Computed values

| formula | system | theory | remark | result |
|---|---|---|---|---|
| amorphous In-Ga-Zn oxide (In:Ga:Zn = 2:3:1) | Zn atom (bonded to 4 O; 2.49 Å from the defect) at an O vacancy holding one H (charge -1; as H on metal; the missing O was bonded to 1 In, 2 Ga and 1 Zn; nearest metals Ga at 1.6 Å, Ga at 1.8 Å, Zn at 2.5 Å, In at 2.8 Å and Ga at 3.3 Å) | LAK on r2SCAN geometries | such values missed their lab check; a learned potential made the glass; metals trap two of the electrons, and in HSE06 such forms are almost never as stable as charge +1 | zinc-67 quadrupolar coupling C_Q 37.7 MHz |
| amorphous indium gallium zinc oxide with an atomic ratio of In:Ga:Zn = 1:1:4 | Zn atom (neighbours O at 1.91 and 1.93 Å; H at 1.64 Å; nearest metal Zn at 2.57 Å; 1.64 Å from the defect) at an O vacancy with one H 2.9 Å away (charge -1; as H on metal; the missing O was bonded to 4 Zn; the metals nearest to the vacant site are Zn at 1.1 Å, Zn at 1.6 Å, Zn at 2.2 Å, Zn at 3.2 Å and Zn at 3.3 Å) | LAK on r2SCAN geometries | such values missed their lab check; a learned potential made the glass; metals trap two of the electrons, and in HSE06 such forms are almost never as stable as charge +1; includes a lasting rearrangement of the glass | zinc-67 quadrupolar coupling C_Q 33.3 MHz; asymmetry parameter η of the electric field gradient tensor 0.05 |
| amorphous indium gallium zinc oxide with an atomic ratio of In:Ga:Zn = 1:3:6 | Zn atom (bonded to 4 O; 3.15 Å from the defect) at an O vacancy holding two H (charge +2; as one H on metal and a hydroxyl; the missing O was bonded to 3 In and 1 Zn; nearest metals In at 2.2 Å, In at 2.4 Å, Zn at 2.5 Å, In at 3.1 Å and In at 3.2 Å) | DFT (r2SCAN) | such values missed their lab check; a learned potential made the glass | zinc-67 quadrupolar coupling C_Q 17.9 MHz; asymmetry parameter η of the electric field gradient tensor 0.43 |
| amorphous indium gallium zinc oxide with an atomic ratio of In:Ga:Zn = 1:2:1 | Zn atom (bonded to 4 O at 1.91 to 2.10 Å), melt-quench model no. 6, without defects | LAK on r2SCAN geometries | such values missed their lab check; a learned potential made the glass | zinc-67 quadrupolar coupling C_Q 24.0 MHz |
| amorphous In-Zn-O with In:Zn = 1:2 | Zn atom (bonded to 4 O; 2.46 Å from the defect) at an O vacancy holding one H (charge +1; as H on metal; the missing O was bonded to 4 Zn; nearest metals Zn at 1.9 Å, Zn at 1.9 Å, Zn at 2.0 Å, Zn at 2.5 Å and Zn at 3.5 Å) | HSE06 on r2SCAN geometries | such values missed their lab check; a learned potential made the glass | zinc-67 quadrupolar coupling C_Q -18.9 MHz |
| amorphous In-Zn-O with In:Zn = 1:3 | Zn atom (bonded to 4 O at 1.95 to 2.01 Å) (the lower in coupling of 2 such), melt-quench model no. 5, without defects | r2SCAN with semicore states | such values missed their lab check; a learned potential made the glass | zinc-67 quadrupolar coupling C_Q 13.7 MHz |
| amorphous Ga-Zn-O with Ga:Zn = 1:1 | Zn atom (bonded to 4 O at 1.87 to 1.99 Å), melt-quench model no. 6, without defects | LAK on r2SCAN geometries | such values missed their lab check; a learned potential made the glass | zinc-67 quadrupolar coupling C_Q -16.6 MHz |
| amorphous In-Zn oxide (In:Zn = 2:1) | Zn atom (bonded to 4 O; 2.95 Å from the defect) at interstitial H (charge +1; as a hydroxyl; nearest metals Zn at 2.4 Å, Zn at 2.5 Å, Zn at 2.5 Å, In at 2.8 Å and Zn at 2.9 Å) | LAK on r2SCAN geometries | such values missed their lab check; a learned potential made the glass | zinc-67 quadrupolar coupling C_Q 26.5 MHz |
| amorphous indium gallium zinc oxide with an atomic ratio of In:Ga:Zn = 2:1:3 | Zn atom (bonded to 4 O; to 5 O without the defect; 3.29 Å from the defect) at an O vacancy (charge +2; the missing O was bonded to 1 In and 3 Zn; nearest metals Zn at 1.9 Å, Zn at 2.1 Å, In at 2.5 Å, Zn at 2.6 Å and Zn at 3.1 Å) | HSE06 on r2SCAN geometries | such values missed their lab check; a learned potential made the glass | zinc-67 quadrupolar coupling C_Q -26.3 MHz |
| amorphous Ga-Zn-O with Ga:Zn = 2:1 | Zn atom (bonded to 4 O; 3.76 Å from the defect) at an O vacancy with one H 4.1 Å away (charge -1; as H on metal; the missing O was bonded to 2 Ga and 1 Zn; the metals nearest to the vacant site are Zn at 1.3 Å, Ga at 1.4 Å, Ga at 2.5 Å, Ga at 3.3 Å and Ga at 3.7 Å) | LAK on r2SCAN geometries | such values missed their lab check; a learned potential made the glass; metals trap two of the electrons; includes a lasting rearrangement of the glass | zinc-67 quadrupolar coupling C_Q -26.9 MHz |
| amorphous Ga-Zn-O with Ga:Zn = 1:2 | Zn atom (bonded to 4 O; 2.44 Å from the defect) at an O vacancy holding one H (charge -1; as H on metal; the missing O was bonded to 1 Ga and 3 Zn; nearest metals Zn at 1.3 Å, Ga at 1.7 Å, Zn at 2.0 Å, Zn at 2.1 Å and Zn at 3.2 Å) | DFT (r2SCAN) | such values missed their lab check; a learned potential made the glass; it may ionize in a larger cell; metals trap two of the electrons, and in HSE06 such forms are almost never as stable as charge +1; the sign means little, as η is near 1 | zinc-67 quadrupolar coupling C_Q -28.8 MHz; asymmetry parameter η of the electric field gradient tensor 0.95 |
| amorphous In-Zn-O with In:Zn = 1:5 | Zn atom (bonded to 4 O at 1.91 to 2.08 Å), melt-quench model no. 5, without defects | r2SCAN with semicore states | such values missed their lab check; a learned potential made the glass | zinc-67 quadrupolar coupling C_Q -17.3 MHz |
| amorphous indium gallium zinc oxide with an atomic ratio of In:Ga:Zn = 1:1:2 | Zn atom (bonded to 4 O; 3.58 Å from the defect) at interstitial H (charge +1; as a hydroxyl; nearest metals Zn at 2.4 Å, Zn at 2.6 Å, Zn at 2.8 Å, Ga at 2.9 Å and In at 3.0 Å) | LAK on r2SCAN geometries | such values missed their lab check; a learned potential made the glass; includes a lasting rearrangement of the glass | zinc-67 quadrupolar coupling C_Q 27.4 MHz |
| amorphous indium gallium zinc oxide with an atomic ratio of In:Ga:Zn = 2:1:2 | Zn atom (bonded to 4 O; 3.98 Å from the defect) at an O vacancy holding one H (charge +1; as H on metal; the missing O was bonded to 2 In and 1 Ga; nearest metals In at 2.0 Å, Ga at 2.0 Å, In at 2.1 Å, Ga at 3.2 Å and Zn at 3.6 Å) | DFT (r2SCAN) | such values missed their lab check; a learned potential made the glass; includes a lasting rearrangement of the glass | zinc-67 quadrupolar coupling C_Q 28.0 MHz; asymmetry parameter η of the electric field gradient tensor 0.49 |
| amorphous Ga-Zn-O with Ga:Zn = 1:5 | Zn atom (bonded to 4 O at 1.90 to 2.00 Å), melt-quench model no. 3, without defects | r2SCAN with semicore states | such values missed their lab check; a learned potential made the glass | zinc-67 quadrupolar coupling C_Q -18.3 MHz |
| amorphous Ga-Zn-O with Ga:Zn = 5:1 | Zn atom (neighbours O at 1.88, 1.91, 2.01 and 2.31 Å; nearest metal Ga at 2.89 Å; 2.7 Å from the defect) at interstitial H (charge +1; as a hydroxyl; nearest metals Ga at 2.4 Å, Ga at 2.4 Å, Ga at 2.6 Å, Zn at 2.7 Å and Zn at 3.1 Å) | LAK on r2SCAN geometries | such values missed their lab check; a learned potential made the glass; the sign means little, as η is near 1 | zinc-67 quadrupolar coupling C_Q -38.3 MHz; asymmetry parameter η of the electric field gradient tensor 0.99 |
| amorphous indium gallium zinc oxide with an atomic ratio of In:Ga:Zn = 3:2:1 | Zn atom (bonded to 5 O; to 4 O without the defect; 2.65 Å from the defect) at an O vacancy holding two H (charge 0; as two H on metals; the missing O was bonded to 2 In, 1 Ga and 1 Zn; nearest metals Zn at 1.7 Å, Ga at 2.0 Å, In at 2.8 Å, In at 2.8 Å and In at 3.2 Å) | HSE06 on r2SCAN geometries | such values missed their lab check; a learned potential made the glass; includes a lasting rearrangement of the glass | zinc-67 quadrupolar coupling C_Q 36.8 MHz |
| amorphous indium gallium zinc oxide with an atomic ratio of In:Ga:Zn = 1:4:1 | Zn atom (bonded to 4 O; 3.68 Å from the defect) at interstitial H (charge +1; as a hydroxyl; nearest metals Ga at 2.4 Å, Ga at 2.4 Å, Zn at 2.4 Å, Ga at 2.8 Å and Zn at 3.1 Å) | HSE06 on r2SCAN geometries | such values missed their lab check; a learned potential made the glass | zinc-67 quadrupolar coupling C_Q 28.6 MHz |